Simulation summary

DD-RSH-CAM predicts that a substitutional arsenic impurity at the oxygen site (As$_{\mathrm{O}}$) in MgAl$_2$O$_4$ spinel has a distance from the As atom to its nearest neighbour, Al (charge -1) of 2.29 Å and a displacement of the As atom from the lattice site (charge -1) of 0.45 Å.
DFT (r2SCAN) predicts that a substitutional arsenic impurity at the nitrogen site (As$_{\mathrm{N}}$) in ScAl$_7$N$_8$ (Cm) (atomically ordered alloy, substitution at the 2a Wyckoff site, 4 neighbouring Al atoms, average site–Al distance 1.94 Å) has a distance from the As atom to its nearest neighbour, Al (charge 0) of 2.27 Å and a displacement of the As atom from the lattice site (charge 0) of 0.06 Å.
hybrid DFT (HSE06) gives As on O's site in YAG (Y3Al5O12) (Ia-3d) a distance from the As atom to its nearest neighbour, Al (charge 0) of 2.21 Å, a displacement of the As atom from the lattice site (charge 0) of 0.44 Å, a distance from the As atom to its nearest neighbour, Al (charge -1) of 2.17 Å and a displacement of the As atom from the lattice site (charge -1) of 0.42 Å.